W self-adatom on W(110) with 25 at.% Ru in the outermost layer / r²SCAN+rVV10 (remark: the added element's arrangement is assumed) / shortest adatom–W bond length at the saddle point of the hop with the lowest activation energy: 2.36 Å / elevation above the unadsorbed surface's outermost atom at the activated state of the easiest hop: 1.84 Å / Bader charge at the transition state of the lowest-barrier hop: -0.11 e / absolute Hirshfeld spin moment of the adatom at the saddle point of the easiest hop: 0.00 μB